Computed values

InAl2GaP2Sb2 (#6) | MS0 | hole effective mass mh* harmonically averaged over directions 0.239 m_e
Cs4Sr4AsPBi2 (#107) | r²SCAN+D3(BJ)+SOC (remark: doubtful) | hole effective mass mh* harmonically averaged over directions 0.695 m_e
Lu6WS12 (#148) | r2SCAN | hole effective mass mh* harmonically averaged over directions 0.530 m_e
BeCd2Zn3Te6 (#156) | r2SCAN | hole effective mass mh* harmonically averaged over directions 0.336 m_e